We ran r2SCAN on Eu<sub>2</sub>Y<sub>2</sub>Se<sub>5</sub> [C2/m, No. 12] (remark: the magnetic order is undecided) and found that its magnetic moment is 1.6 Bohr magnetons per atom. We ran r2SCAN on chromium(III) sulfide (Cr<sub>2</sub>S<sub>3</sub>) [R-3c, No. 167] and found that its magnetic moment is 1.2 Bohr magnetons per atom. When ZrTiGe2N5 [P3m1] is calculated with r2SCAN, the magnetic moment is 0.0 Bohr magnetons per atom. We ran r²SCAN+rVV10 on ScIrS3 [R-3m] and found that its magnetic moment is 0.0 Bohr magnetons per atom.